Computed values

| Compound | Symmetry | Theory | Result |
|---|---|---|---|
| rhombohedral CsNdS2 | R-3m, #166 | r²SCAN+rVV10 | number of 5p electrons per cesium atom in filled states 6.0; barycentre of the filled part of the Cs 5p band referenced to the valence band edge Ev -7.77 eV; number of 5d electrons per neodymium atom in filled states 1.8; number of 3p electrons per sulfur atom in filled states 4.9; barycentre of the filled part of the S 3p band referenced to the valence band edge Ev -1.18 eV |
| Lu3Ga5 | Pnma | DFT-r2SCAN | number of 4p electrons per gallium atom in filled states 2.1; mean energy of the filled gallium 4p states measured from the Fermi level -2.99 eV |
| tetragonal Ta2Co2In | P4/mbm, #127 | DFT-r2SCAN | number of 5p electrons per indium atom in filled states 2.5; mean energy of the filled indium 5p states measured from the Fermi level -3.82 eV |
| hexagonal GeNb3O6 | P6_3/mcm, #193 | DFT-r2SCAN | number of 2p electrons per oxygen atom in filled states 4.8; mean energy of the filled oxygen 2p states measured from the Fermi level -4.73 eV |
| tetragonal Ca2MnPt4Si3 | P-4m2, #115 | DFT-r2SCAN | number of 3d electrons per manganese atom in filled states 5.5; mean energy of the filled manganese 3d states measured from the Fermi level -3.33 eV; number of 5d electrons per platinum atom in filled states 9.1; mean energy of the filled platinum 5d states measured from the Fermi level -4.26 eV; number of 3p electrons per silicon atom in filled states 3.1; mean energy of the filled silicon 3p states measured from the Fermi level -4.03 eV |
| orthorhombic Nb5V5Ge6 | Amm2, #38 | DFT-r2SCAN | number of 4p electrons per germanium atom in filled states 3.0; mean energy of the filled germanium 4p states measured from the Fermi level -3.75 eV |
| Li3Pu3TaS8 | R-3m | DFT-r2SCAN | number of 6d electrons per plutonium atom in filled states 2.0; number of 5f electrons per plutonium atom in filled states 5.4; mean energy of the filled plutonium 5f states measured from the Fermi level -1.20 eV; number of 5d electrons per tantalum atom in filled states 3.5; number of 3p electrons per sulfur atom in filled states 4.6; mean energy of the filled sulfur 3p states measured from the Fermi level -3.89 eV |
| monoclinic La3Ir4Ga7 | C2/m, #12 | DFT-r2SCAN | number of 5d electrons per lanthanum atom in filled states 2.2; mean energy of the filled lanthanum 5d states measured from the Fermi level -2.95 eV; number of 4f electrons per lanthanum atom in filled states 0.2; mean energy of the filled lanthanum 4f states measured from the Fermi level -1.82 eV; number of 5d electrons per iridium atom in filled states 8.1; mean energy of the filled iridium 5d states measured from the Fermi level -2.57 eV |
| Mg3P2 | P42/nmc | DFT-r2SCAN | number of 3p electrons per phosphorus atom in filled states 5.1; barycentre of the filled part of the P 3p band referenced to the valence band edge Ev -1.68 eV |
| monoclinic La3RhIn | C2/m, #12 | DFT-r2SCAN | number of 5d electrons per lanthanum atom in filled states 2.1; mean energy of the filled lanthanum 5d states measured from the Fermi level -1.60 eV; number of 4f electrons per lanthanum atom in filled states 0.2; mean energy of the filled lanthanum 4f states measured from the Fermi level -1.57 eV; number of 4d electrons per rhodium atom in filled states 8.3; mean energy of the filled rhodium 4d states measured from the Fermi level -2.69 eV |
| Ca3(BH4)3(BO3) | Cmc21 | DFT-r2SCAN | number of 1s electrons per hydrogen atom in filled states 1.0; barycentre of the filled part of the H 1s band referenced to the valence band edge Ev -3.17 eV; number of 2p electrons per boron atom in filled states 2.4; barycentre of the filled part of the B 2p band referenced to the valence band edge Ev -2.08 eV; number of 2p electrons per oxygen atom in filled states 5.1; barycentre of the filled part of the O 2p band referenced to the valence band edge Ev -2.16 eV |
| tetragonal MgRhOsO6 | P4_2nm, #102 | DFT-r2SCAN | number of 4d electrons per rhodium atom in filled states 7.0; barycentre of the filled part of the Rh 4d band referenced to the valence band edge Ev -3.00 eV; number of 5d electrons per osmium atom in filled states 5.0; barycentre of the filled part of the Os 5d band referenced to the valence band edge Ev -5.42 eV; number of 2p electrons per oxygen atom in filled states 4.9; barycentre of the filled part of the O 2p band referenced to the valence band edge Ev -4.13 eV |
| monoclinic CaIrInGa | C2/m, #12 | DFT-r2SCAN | number of 5d electrons per iridium atom in filled states 8.3; mean energy of the filled iridium 5d states measured from the Fermi level -2.46 eV; number of 5s electrons per indium atom in filled states 1.2; mean energy of the filled indium 5s states measured from the Fermi level -5.74 eV; number of 5p electrons per indium atom in filled states 2.3; mean energy of the filled indium 5p states measured from the Fermi level -3.00 eV |
| tetragonal YNi2GeSi | I4mm, #107 | DFT-r2SCAN | number of 4d electrons per yttrium atom in filled states 2.2; mean energy of the filled yttrium 4d states measured from the Fermi level -2.84 eV; number of 3d electrons per nickel atom in filled states 8.9; mean energy of the filled nickel 3d states measured from the Fermi level -2.22 eV; number of 4s electrons per germanium atom in filled states 1.4; mean energy of the filled germanium 4s states measured from the Fermi level -9.44 eV |
| Pt2RhS4 | Imma | DFT-r2SCAN | number of 5d electrons per platinum atom in filled states 8.5; mean energy of the filled platinum 5d states measured from the Fermi level -3.83 eV; number of 4d electrons per rhodium atom in filled states 7.9; mean energy of the filled rhodium 4d states measured from the Fermi level -3.01 eV; number of 3p electrons per sulfur atom in filled states 4.4; mean energy of the filled sulfur 3p states measured from the Fermi level -4.76 eV |
| YPtAg2 | I4/mmm | DFT-r2SCAN | number of 4d electrons per yttrium atom in filled states 2.2; mean energy of the filled yttrium 4d states measured from the Fermi level -3.21 eV; number of 5d electrons per platinum atom in filled states 9.1; mean energy of the filled platinum 5d states measured from the Fermi level -3.32 eV; number of 4d electrons per silver atom in filled states 9.8; mean energy of the filled silver 4d states measured from the Fermi level -5.28 eV |